First-principles data

Measurements on VLiO3 (C2/c) find a static permittivity of 20 (single crystal, along c). Calculations on VLiO3 (space group No. 14) with r2SCAN yield a static relative permittivity of 10.2.
With r2SCAN, we obtain for a TaBaN2(0 0 1) slab (space group No. 129) a surface energy of 0.20 J/m2.
With Boltzmann equation in r2SCAN, we obtain for AgCuB2Se4 (space group P2221) a r2SCAN BTE coherent share of κ_lat at 300 K of 26.53 %, a ratio of maximum to minimum directional lattice thermal conductivity at 300 K from the Boltzmann transport equation with the r2SCAN functional of 1.45, a κ_lat along the lowest-conductivity axis (T = 300 K, BTE, r²SCAN) of 1.01 W/(m·K), a mean relative phonon linewidth at 300 K (BTE, r2SCAN) of 2.77 % and a r2SCAN BTE lattice thermal conductivity at 300 K, averaged over x, y and z of 1.21 W/(m·K).
With r2SCAN, we obtain for a TiZr3O8(1 1 -1) slab (space group No. 1) a surface energy of 1.34 J/m2.
Calculations on Mg3Zn5O8 (space group Pmn21) with HSE06 yield a formation enthalpy of -1.97 eV/atom.
With HSEsol, we obtain for Ga4GeS4 (space group No. 205) an electronic part of the relative permittivity (ε_el) of 7.23, a lowest zone-center optical phonon frequency of 63 cm-1 and a maximum phonon frequency ω_max at Γ (with NAC) of 383 cm-1.
Calculations on PdNi2Co (space group No. 123) with r2SCAN yield a magnetization M of 0.98 μ_B/atom.
Calculations on GeWO4 (space group No. 113) with r2SCANh yield a magnetization M of 0.00 μ_B/atom.